First-principles data

PBEsol predicts that the band of the symmetric C-H stretch of CH3 bonded to N (one mode per cell) at the reacting site after the step (O)2Hf(NEtMe)2* + H2O → (O)2Hf(NEtMe)(OH)* + HNEtMe (earlier: Hf(NEtMe)4 binds at O-H and loses NEtMe as HNEtMe, then the grafted group loses NEtMe as HNEtMe to another O-H) on amorphous SiO₂ surface with 4.1 OH groups per nm² (supercell cross-section 1.5 nm²) (remark: one small patch, and a learned potential made the glass; the product may have lower forms) has a mean bond distance of the stretching bonds of 1.109 Å. rev-vdW-DF2 predicts that the band of the N-C stretch of CH2 bonded to C and N (mixed with the rock of CH3 bonded to C; C-C stretch of CH3 bonded to C; one mode per cell) at the reacting site after the step N-Hf(NH2)(NEtMe)2* + NH3 → N-Hf(NH2)2(NEtMe)* + HNEtMe (earlier: Hf(NEtMe)4 binds at N-H and loses NEtMe as HNEtMe, then NH3 replaces the grafted group's NEtMe with NH2, releasing HNEtMe) on β-Si3N4(0001) with 6.0 NH2 and 6.0 NH per nm² (1.5 nm² cell) (remark: the product may have lower forms) has a mean bond distance of the stretching bonds of 1.456 Å. PBEsol predicts that the band of the symmetric Hf-Cl stretch of Cl bonded to Hf (mixed with the motion of the slab's own bonds; one mode per cell) at the reacting site after the step O-H* + O-HfCl3* → (O)2HfCl2* + HCl (earlier: HfCl4 binds at O-H and loses Cl as HCl) on fully passivated Si(100)-2×1 with one OH on each dimer atom along one side of the row and one H on each along the other (supercell cross-section 1.2 nm²) (remark: the product may have lower forms) has a mean bond distance of the stretching bonds of 2.327 Å.